DFT results

gaseous WOCl4(PMe3)⁺, doublet, in loosely held pieces, cation of: tetrachlorooxo(trimethylphosphine)tungsten / ωB97X-D3(BJ) / charge on the W atom from Hirshfeld population analysis (HPA) 0.70 e / charge on the O atom from Hirshfeld population analysis (HPA) -0.21 e / Hirshfeld q_min(Cl) -0.11 e / maximum Cl partial atomic charge (Hirshfeld) -0.03 e / Hirshfeld spin population on the W atom 0.01 / Hirshfeld spin population on the O atom 0.00
gaseous W(CO)5(PH3)⁻, doublet, anion of: pentacarbonyl(phosphine)tungsten / ωB97X-D3(BJ) (remark: the ion is at best metastable) / charge on the W atom from Hirshfeld population analysis (HPA) -0.06 e / lowest net charge of one carbonyl ligand from Hirshfeld population analysis -0.21 e / highest Hirshfeld charge on any carbonyl ligand -0.16 e / q_Hirshfeld(PH3) 0.04 e / Hirshfeld spin population on the W atom 0.02 / minimum Hirshfeld spin population on a single CO ligand -0.03
gaseous WClBr4⁻, triplet, anion of: tetrabromochlorotungsten / ωB97X-D3(BJ) / charge on the W atom from Hirshfeld population analysis (HPA) 0.28 e / charge on the Cl atom from Hirshfeld population analysis (HPA) -0.20 e / Hirshfeld q_min(Br) -0.35 e / maximum Br partial atomic charge (Hirshfeld) -0.19 e / Hirshfeld spin population on the W atom 1.58 / Hirshfeld spin population on the Cl atom 0.06
gaseous WF5(NHtBu), name: (tert-butylamido)pentafluorotungsten / ωB97X-D3(BJ) / charge on the W atom from Hirshfeld population analysis (HPA) 0.90 e / Hirshfeld q_min(F) -0.22 e / maximum F partial atomic charge (Hirshfeld) -0.15 e / Hirshfeld charge on the tert-butylamido ligand 0.06 e
gaseous WO2Me2, name: dimethyldioxotungsten / ωB97X-D3(BJ) / charge on the W atom from Hirshfeld population analysis (HPA) 0.81 e / Hirshfeld charge per O atom -0.34 e / sum of Hirshfeld atomic charges within each CH3 ligand -0.07 e
gaseous WClBr4⁺, singlet, cation of: tetrabromochlorotungsten / ωB97X-D3(BJ) / charge on the W atom from Hirshfeld population analysis (HPA) 0.53 e / charge on the Cl atom from Hirshfeld population analysis (HPA) 0.01 e / Hirshfeld q_min(Br) 0.08 e / maximum Br partial atomic charge (Hirshfeld) 0.12 e
gaseous WHF3, name: trifluorohydridotungsten / ωB97X-D3(BJ) / charge on the W atom from Hirshfeld population analysis (HPA) 0.72 e / charge on the H atom from Hirshfeld population analysis (HPA) -0.07 e / Hirshfeld charge per F atom -0.21 e / Hirshfeld spin population on the W atom 1.69 / Hirshfeld spin population on the H atom 0.03 / Hirshfeld spin population per F atom 0.09
gaseous W(OH)2⁻, quartet, anion of: dihydroxotungsten / ωB97X-D3(BJ) / charge on the W atom from Hirshfeld population analysis (HPA) -0.32 e / Hirshfeld partial charge of each hydroxide ligand -0.34 e / Hirshfeld spin population on the W atom 2.88 / Hirshfeld spin per OH ligand 0.06
gaseous WF2⁺, quartet, cation of: tungsten difluoride / ωB97X-D3(BJ) / charge on the W atom from Hirshfeld population analysis (HPA) 1.16 e / Hirshfeld charge per F atom -0.08 e / Hirshfeld spin population on the W atom 2.98 / Hirshfeld spin population per F atom 0.01
gaseous W(CO)2(NH3), name: amminedicarbonyltungsten / ωB97X-D3(BJ) / charge on the W atom from Hirshfeld population analysis (HPA) 0.13 e / lowest net charge of one carbonyl ligand from Hirshfeld population analysis -0.24 e / highest Hirshfeld charge on any carbonyl ligand -0.19 e / Hirshfeld partial charge of the ammonia ligand 0.31 e / Hirshfeld spin population on the W atom 1.77 / minimum Hirshfeld spin population on a single CO ligand 0.05
gaseous WF2Cl, name: chlorodifluorotungsten / ωB97X-D3(BJ) / charge on the W atom from Hirshfeld population analysis (HPA) 0.60 e / Hirshfeld charge per F atom -0.22 e / charge on the Cl atom from Hirshfeld population analysis (HPA) -0.16 e / Hirshfeld spin population on the W atom 2.70 / Hirshfeld spin population per F atom 0.09 / Hirshfeld spin population on the Cl atom 0.12
gaseous WH2Cl3, name: trichlorodihydridotungsten / ωB97X-D3(BJ) (remark: a structure keeps a stray imaginary mode) / charge on the W atom from Hirshfeld population analysis (HPA) 0.43 e / Hirshfeld charge per H atom -0.05 e / Hirshfeld q_min(Cl) -0.13 e / maximum Cl partial atomic charge (Hirshfeld) -0.08 e / Hirshfeld spin population on the W atom 0.80 / Hirshfeld spin population per H atom 0.01
gaseous WCp(CO)2(NO), name: dicarbonyl(cyclopentadienyl)(nitrosyl)tungsten / ωB97X-D3(BJ) / charge on the W atom from Hirshfeld population analysis (HPA) 0.21 e / total Hirshfeld charge of the cyclopentadienyl group 0.09 e / net Hirshfeld charge of each carbonyl (CO) ligand -0.05 e / Hirshfeld charge on the nitrosyl ligand -0.19 e
gaseous WCl2⁺, quartet, cation of: tungsten dichloride / ωB97X-D3(BJ) / charge on the W atom from Hirshfeld population analysis (HPA) 0.82 e / Hirshfeld charge per Cl atom 0.09 e / Hirshfeld spin population on the W atom 2.94 / Hirshfeld spin population per Cl atom 0.03
gaseous WOCl4(OH2), name: aquatetrachlorooxotungsten / ωB97X-D3(BJ) / charge on the W atom from Hirshfeld population analysis (HPA) 0.64 e / q_Hirshfeld(terminal O on central W) -0.23 e / Hirshfeld q_min(Cl) -0.17 e / maximum Cl partial atomic charge (Hirshfeld) -0.13 e / Hirshfeld charge on the aqua ligand 0.19 e
gaseous W(CO)5(OH2)⁻, doublet, in loosely held pieces, anion of: aquapentacarbonyltungsten / ωB97X-D3(BJ) / charge on the W atom from Hirshfeld population analysis (HPA) -0.05 e / Hirshfeld spin population on the W atom 0.31
gaseous WO2(OiPr)2⁺, doublet, cation of: diisopropoxodioxotungsten / ωB97X-D3(BJ) / charge on the W atom from Hirshfeld population analysis (HPA) 1.01 e / q_min (Hirshfeld, one terminal O on central W) -0.22 e / most positive Hirshfeld partial charge on a single terminal O at the W centre -0.09 e / Hirshfeld charge on each isopropoxo ligand 0.15 e / Hirshfeld spin population on the W atom -0.04 / lowest integrated spin density of one terminal O on the central W (Hirshfeld partitioning) 0.16
gaseous WSF4⁻, doublet, anion of: tetrafluorosulfidotungsten / ωB97X-D3(BJ) / charge on the W atom from Hirshfeld population analysis (HPA) 0.54 e / charge on the S atom from Hirshfeld population analysis (HPA) -0.36 e / Hirshfeld charge per F atom -0.29 e / Hirshfeld spin population on the W atom 0.85 / Hirshfeld spin population on the S atom -0.04 / Hirshfeld spin population per F atom 0.05
gaseous W(CO)(PH3), name: carbonyl(phosphine)tungsten / ωB97X-D3(BJ) / charge on the W atom from Hirshfeld population analysis (HPA) 0.17 e / CO ligand charge (Hirshfeld) -0.31 e / q_Hirshfeld(PH3) 0.14 e / Hirshfeld spin population on the W atom 1.92 / Hirshfeld fragment spin population ρ_spin of the carbonyl ligand -0.03 / Hirshfeld spin on the phosphine ligand 0.11
gaseous WH4⁺, doublet, cation of: tungsten tetrahydride / ωB97X-D3(BJ) / charge on the W atom from Hirshfeld population analysis (HPA) 1.00 e / Hirshfeld charge per H atom 0.00 e / Hirshfeld spin population on the W atom 0.97 / Hirshfeld spin population per H atom 0.01
gaseous WOBr4⁻, doublet, anion of: tetrabromooxotungsten / ωB97X-D3(BJ) / charge on the W atom from Hirshfeld population analysis (HPA) 0.43 e / charge on the O atom from Hirshfeld population analysis (HPA) -0.30 e / Hirshfeld charge per Br atom -0.28 e / Hirshfeld spin population on the W atom 0.82 / Hirshfeld spin population on the O atom -0.03 / Hirshfeld spin population per Br atom 0.05
gaseous WClBr⁺, quartet, cation of: bromochlorotungsten / ωB97X-D3(BJ) / charge on the W atom from Hirshfeld population analysis (HPA) 0.76 e / charge on the Cl atom from Hirshfeld population analysis (HPA) 0.08 e / charge on the Br atom from Hirshfeld population analysis (HPA) 0.16 e / Hirshfeld spin population on the W atom 2.96 / Hirshfeld spin population on the Cl atom 0.03 / Hirshfeld spin population on the Br atom 0.01
gaseous WF5(SMe)⁻, doublet, anion of: pentafluoro(methanethiolato)tungsten / ωB97X-D3(BJ) / charge on the W atom from Hirshfeld population analysis (HPA) 0.62 e / Hirshfeld q_min(F) -0.31 e / maximum F partial atomic charge (Hirshfeld) -0.26 e / Hirshfeld charge on the methanethiolato ligand -0.27 e / Hirshfeld spin population on the W atom 0.77 / minimum Hirshfeld spin population on any F atom 0.03
gaseous WH2F4⁺, doublet, rearranged, cation of: tetrafluorodihydridotungsten / ωB97X-D3(BJ) / charge on the W atom from Hirshfeld population analysis (HPA) 1.14 e / Hirshfeld q_min(H) 0.09 e / maximum H partial atomic charge (Hirshfeld) 0.10 e / Hirshfeld q_min(F) -0.09 e / maximum F partial atomic charge (Hirshfeld) -0.08 e / Hirshfeld spin population on the W atom 0.77
gaseous W(O)H⁻, triplet, anion of: hydridooxotungsten / ωB97X-D3(BJ) / charge on the W atom from Hirshfeld population analysis (HPA) -0.33 e / charge on the O atom from Hirshfeld population analysis (HPA) -0.45 e / charge on the H atom from Hirshfeld population analysis (HPA) -0.22 e / Hirshfeld spin population on the W atom 1.99 / Hirshfeld spin population on the O atom -0.02 / Hirshfeld spin population on the H atom 0.03
gaseous W(CO)4⁺, doublet, cation of: tetracarbonyltungsten / ωB97X-D3(BJ) / charge on the W atom from Hirshfeld population analysis (HPA) 0.53 e / lowest net charge of one carbonyl ligand from Hirshfeld population analysis 0.09 e / highest Hirshfeld charge on any carbonyl ligand 0.14 e / Hirshfeld spin population on the W atom 0.70 / minimum Hirshfeld spin population on a single CO ligand 0.04 / highest Hirshfeld spin density on any one CO ligand 0.11
gaseous WF3(NH2)⁻, doublet, anion of: amidotrifluorotungsten / ωB97X-D3(BJ) / charge on the W atom from Hirshfeld population analysis (HPA) 0.16 e / Hirshfeld q_min(F) -0.32 e / maximum F partial atomic charge (Hirshfeld) -0.31 e / Hirshfeld charge on the NH2 ligand -0.20 e / Hirshfeld spin population on the W atom 0.83 / minimum Hirshfeld spin population on any F atom 0.02
gaseous WFCl4, name: tetrachlorofluorotungsten / ωB97X-D3(BJ) / charge on the W atom from Hirshfeld population analysis (HPA) 0.61 e / charge on the F atom from Hirshfeld population analysis (HPA) -0.14 e / Hirshfeld q_min(Cl) -0.17 e / maximum Cl partial atomic charge (Hirshfeld) -0.06 e / Hirshfeld spin population on the W atom 0.74 / Hirshfeld spin population on the F atom 0.00
gaseous WO(OMe)⁺, triplet, cation of: methoxooxotungsten / ωB97X-D3(BJ) (remark: a ground state's spin is unsure) / charge on the W atom from Hirshfeld population analysis (HPA) 1.09 e / q_Hirshfeld(terminal O on central W) -0.20 e / charge on the MeO ligand from Hirshfeld population analysis 0.12 e / Hirshfeld spin population on the W atom 1.92 / Hirshfeld spin population on the terminal O atom bonded to the central W 0.00 / Hirshfeld spin population on the methoxo ligand 0.08
gaseous W(CF3)F5, name: pentafluoro(trifluoromethyl)tungsten / ωB97X-D3(BJ) / charge on the W atom from Hirshfeld population analysis (HPA) 0.93 e / Hirshfeld (stockholder) charge of the trifluoromethyl moiety -0.12 e / charge from Hirshfeld population analysis on each terminal F bound to the central W -0.16 e
gaseous WCl5(NCMe), name: (acetonitrile)pentachlorotungsten / ωB97X-D3(BJ) / charge on the W atom from Hirshfeld population analysis (HPA) 0.49 e / Hirshfeld q_min(Cl) -0.20 e / maximum Cl partial atomic charge (Hirshfeld) -0.12 e / Hirshfeld charge on the acetonitrile ligand 0.27 e / Hirshfeld spin population on the W atom 0.74 / minimum Hirshfeld spin population on any Cl atom -0.01
gaseous WCl5(PMe3)⁺, singlet, cation of: pentachloro(trimethylphosphine)tungsten / ωB97X-D3(BJ) / charge on the W atom from Hirshfeld population analysis (HPA) 0.54 e / Hirshfeld q_min(Cl) -0.03 e / maximum Cl partial atomic charge (Hirshfeld) 0.02 e / Hirshfeld charge on the trimethylphosphine ligand 0.48 e